Simulation summary

an added sulfur atom in amorphous TiN (in one cell, at the highest saddle of the easiest endless path, with nearby atoms N 1.66, Ti 2.29, Ti 2.35, Ti 2.47, Ti 2.82 Å away, without zero-point energy) was studied in RPBE on rescaled r2SCAN geometries (remark: not checked against measurements; a site's energy may be too low, if the glass itself settled; a most stable site has a host atom moved to another place, and a lower one may have been missed; one hop may have a higher saddle; for H in metallic glasses such barriers are mostly above the measured ones; a learned potential made the glass), where its diffusivity activation energy (Ea) equals 4.88 eV.

Within RPBE on rescaled r2SCAN geometries, an added oxygen atom in amorphous Ni55W45 (average over simulation cells, zero-point energy not included) (remark: not checked against measurements; the glass itself settled at a site, which makes this unsure; a cell of the glass isn't fully settled; the settled glass's own saddles weren't calculated, which makes the barrier unsure; a most stable site has a host atom moved to another place, and a lower one may have been missed; for H in metallic glasses such barriers are mostly above the measured ones; a learned potential made the glass) is found to have a diffusivity activation energy (Ea) of 1.83 eV.

Within RPBE on rescaled r2SCAN geometries, an added argon atom in amorphous WSi2 (in one cell, at the highest saddle of the easiest endless path, with nearby atoms Si 2.39, W 2.39, Si 2.80 Å away, without zero-point energy) (remark: not checked against measurements; a site's energy may be too low, if the glass itself settled; a cell of the glass isn't fully settled; the settled glass's own saddles weren't calculated, which makes the barrier unsure; a most stable site has a host atom moved to another place, and a lower one may have been missed; the chain of hops may not join up in DFT; for H in metallic glasses such barriers are mostly above the measured ones; a learned potential made the glass) is found to have a diffusivity activation energy (Ea) of 4.58 eV.

an added oxygen atom in amorphous Ru50Zr50 (single cell, highest saddle of the easiest percolating path, neighbours Zr 2.04, Zr 2.04, Ru 2.06 Å, no ZPE) was studied in RPBE on rescaled r2SCAN geometries (remark: not checked against measurements; a most stable site has a host atom moved to another place, and a lower one may have been missed; for H in metallic glasses such barriers are mostly above the measured ones; a learned potential made the glass), where its diffusivity activation energy (Ea) equals 2.31 eV.

an added oxygen atom in amorphous Ti35Si22N43 (single cell, highest saddle of the easiest percolating path, neighbours Si 1.84, Si 1.85, Ti 2.09 Å, no ZPE) was studied in PBEsol on rescaled r2SCAN geometries (remark: not checked against measurements; a most stable site has a host atom moved to another place, and a lower one may have been missed; for H in metallic glasses such barriers are mostly above the measured ones; a learned potential made the glass), where its diffusivity activation energy (Ea) equals 2.42 eV.

an extra Cl atom in amorphous Ti35Al15N50 (mean over cells, without zero-point energy) was studied in DFT-r2SCAN (remark: not checked against measurements; the glass itself settled at a site, which makes this unsure; the glass itself settled at a saddle, which makes this unsure; a cell of the glass isn't fully settled; the settled glass's own saddles weren't calculated, which makes the barrier unsure; a most stable site has a host atom moved to another place, and a lower one may have been missed; one hop may have a higher saddle; an unconverged hop may be higher; leaves out a cell with no converged saddle; for H in metallic glasses such barriers are mostly above the measured ones; a learned potential made the glass), where its diffusivity activation energy (Ea) equals 4.14 eV.

an added oxygen atom in amorphous W64B20N16 (average over simulation cells, zero-point energy not included) was studied in PBEsol on rescaled r2SCAN geometries (remark: not checked against measurements; a most stable site has a host atom moved to another place, and a lower one may have been missed; an unconverged hop may be higher; for H in metallic glasses such barriers are mostly above the measured ones; a learned potential made the glass), where its diffusivity activation energy (Ea) equals 2.31 eV.

Within RPBE on rescaled r2SCAN geometries, an added sulfur atom in amorphous W2N (in one cell, at the highest saddle of the easiest endless path, with nearby atoms W 2.29, W 2.35, W 2.38, W 2.40, W 2.40, N 2.48, N 2.59 Å away, without zero-point energy) (remark: not checked against measurements; a site's energy may be too low, if the glass itself settled; the glass itself settled at a saddle, which makes this unsure; a cell of the glass isn't fully settled; the settled glass's own saddles weren't calculated, which makes the barrier unsure; a most stable site has a host atom moved to another place, and a lower one may have been missed; for H in metallic glasses such barriers are mostly above the measured ones; a learned potential made the glass) is found to have a diffusivity activation energy (Ea) of 3.92 eV.

Within RPBE on rescaled r2SCAN geometries, an added oxygen atom in amorphous W2N (in one cell, at the highest saddle of the easiest endless path, with nearby atoms W 1.92, W 1.94, W 2.19, W 2.23 Å away, without zero-point energy) (remark: not checked against measurements; a site's energy may be too low, if the glass itself settled; a cell of the glass isn't fully settled; the settled glass's own saddles weren't calculated, which makes the barrier unsure; a most stable site has a host atom moved to another place, and a lower one may have been missed; for H in metallic glasses such barriers are mostly above the measured ones; a learned potential made the glass) is found to have a diffusivity activation energy (Ea) of 3.41 eV.

an added nitrogen atom in amorphous W64B20N16 (one supercell, highest-energy transition state of the easiest percolating path, with W atoms at 1.98, 2.00 and 2.12 Å, ZPE not included) was studied in RPBE on rescaled r2SCAN geometries (remark: not checked against measurements; a cell of the glass isn't fully settled; the settled glass's own saddles weren't calculated, which makes the barrier unsure; a most stable site has a host atom moved to another place, and a lower one may have been missed; exchange with the host's own atoms wasn't searched, and may be easier; for H in metallic glasses such barriers are mostly above the measured ones; a learned potential made the glass), where its diffusivity activation energy (Ea) equals 2.11 eV.

an added oxygen atom in amorphous Ta39Al14N47 (in one cell, at the highest saddle of the easiest endless path, with nearby atoms Ta 2.01, Ta 2.03, Ta 2.11, Ta 2.45 Å away, without zero-point energy) was studied in DFT-r2SCAN (remark: not checked against measurements; a most stable site has a host atom moved to another place, and a lower one may have been missed; a lower path may have been missed; for H in metallic glasses such barriers are mostly above the measured ones; a learned potential made the glass), where its diffusivity activation energy (Ea) equals 3.27 eV.

Within PBEsol on rescaled r2SCAN geometries, an extra Cl atom in amorphous Ti42C17N41 (mean over cells, without zero-point energy) (remark: not checked against measurements; the glass itself settled at a saddle, which makes this unsure; a site's energy may be too low, if the glass itself settled; a most stable site has a host atom moved to another place, and a lower one may have been missed; an unconverged hop may be higher; leaves out a cell with no converged saddle; for H in metallic glasses such barriers are mostly above the measured ones; a learned potential made the glass) is found to have a diffusivity activation energy (Ea) of 4.08 eV.

an added fluorine atom in amorphous Ru72B28 (in one cell, at the highest saddle of the easiest endless path, with nearby atoms B 1.89, Ru 2.11, Ru 2.22, Ru 2.27, Ru 2.28 Å away, without zero-point energy) was studied in RPBE on rescaled r2SCAN geometries (remark: not checked against measurements; a most stable site has a host atom moved to another place, and a lower one may have been missed; for H in metallic glasses such barriers are mostly above the measured ones; a learned potential made the glass), where its diffusivity activation energy (Ea) equals 2.39 eV.

an extra B atom in amorphous WN (in one cell, at the highest saddle of the easiest endless path, with nearby atoms N 1.48, N 1.50, W 2.14, W 2.31, W 2.60 Å away, without zero-point energy) was studied in DFT-r2SCAN (remark: not checked against measurements; a most stable site has a host atom moved to another place, and a lower one may have been missed; for H in metallic glasses such barriers are mostly above the measured ones; a learned potential made the glass), where its diffusivity activation energy (Ea) equals 2.76 eV.

an added sulfur atom in amorphous Ti35Si22N43 (in one cell, at the highest saddle of the easiest endless path, with nearby atoms Ti 2.26, Ti 2.28, Ti 2.33, Ti 2.33, N 2.38, Ti 2.38 Å away, without zero-point energy) was studied in DFT-r2SCAN (remark: not checked against measurements; a site's energy may be too low, if the glass itself settled; a most stable site has a host atom moved to another place, and a lower one may have been missed; for H in metallic glasses such barriers are mostly above the measured ones; a learned potential made the glass), where its diffusivity activation energy (Ea) equals 3.58 eV.

Within RPBE on rescaled r2SCAN geometries, an added oxygen atom in amorphous TaB2 (average over simulation cells, zero-point energy not included) (remark: not checked against measurements; a saddle's energy may be too low, if the glass itself settled; a most stable site has a host atom moved to another place, and a lower one may have been missed; one hop may have a higher saddle; an unconverged hop may be higher; for H in metallic glasses such barriers are mostly above the measured ones; a learned potential made the glass) is found to have a diffusivity activation energy (Ea) of 2.85 eV.